DFT results

## rock-salt phase of Al0.67Sc0.33N containing 12.5 at.% Mg (cation basis) with a compensating N-site vacancy fraction of 4.17%, unstressed, disorder represented by a single Al26Sc16Mg6N46 quasirandom cell
DFT (r2SCAN) results
remark: not checked against measurements
lattice constant a: 4.271 Å